Simulation summary

Crystal; Space group; Case; Functional; Result
Nb3WC4; R-3m; -; r2SCAN; "a-axis length 3.148 angstrom; unit cell dimension c 30.81 angstrom; theoretical density 9.622 g/cm3; average nearest-neighbor distance ⟨d_NN⟩ 2.213 angstrom; min. internuclear distance 2.189 angstrom"
CuTiGe; I4/mmm; -; r2SCAN; "a-axis length 3.633 angstrom; unit cell dimension c 13.14 angstrom; theoretical density 7.049 g/cm3; average nearest-neighbor distance ⟨d_NN⟩ 2.545 angstrom; min. internuclear distance 2.520 angstrom"
MnRu5Ga4; P4/mmm; -; r2SCAN; "a-axis length 2.997 angstrom; unit cell dimension c 14.96 angstrom; theoretical density 10.37 g/cm3; average nearest-neighbor distance ⟨d_NN⟩ 2.584 angstrom; min. internuclear distance 2.579 angstrom"
Co2AgAl4; R3m; Pt-for-Co substitution (3-fold site), site fraction 1/8; PBEsol; "a-axis length 2.796 angstrom; unit cell dimension c 43.85 angstrom; mean dopant–neighbour distance over the 3 closest atoms 2.472 angstrom; volumetric strain based on volume per atom 1.550 %"
Y2SbTe; P4/mmm; Bi substituting for Sb, 1 in 8; r2SCAN; "a-axis length 4.379 angstrom; unit cell dimension c 6.189 angstrom; mean dopant–neighbour distance over the 6 closest atoms 3.133 angstrom; volumetric strain based on volume per atom 0.388 %"
Ti4MnCo; P2/m; -; r2SCAN; "a-axis length 4.220 angstrom; lattice constant b 4.229 angstrom; unit cell dimension c 5.215 angstrom; theoretical density 5.956 g/cm3; average nearest-neighbor distance ⟨d_NN⟩ 2.561 angstrom; mean Mn–neighbor distance (8 nearest neighbors) 2.564 angstrom"
InGa3P2As2; Amm2; -; r2SCAN; "a-axis length 4.012 angstrom; lattice constant b 8.012 angstrom; unit cell dimension c 11.37 angstrom"
orthorhombic LaTiO3; -; Sc-for-La substitution, site fraction 1/8; r2SCAN; "a-axis length 5.556 angstrom; lattice constant b 7.891 angstrom; unit cell dimension c 5.524 angstrom; mean dopant–neighbour distance over the 8 closest atoms 2.509 angstrom; volumetric strain based on volume per atom -1.422 %"